Computed values

AuLaBaSeS2 (Cmcm); r²SCAN+rVV10; mean net atomic charge of Ba from Bader analysis 1.49 e; mean net atomic charge of La from Bader analysis 1.87 e; mean net atomic charge of Au from Bader analysis -0.16 e; mean net atomic charge of Se from Bader analysis -0.96 e; mean net atomic charge of S from Bader analysis -1.12 e
MgCo3In2 (P4/mmm); DFT-r2SCAN; logarithmic derivative of the magnetic moment with respect to volume 1.68; bulk modulus under hydrostatic loading 81.9 GPa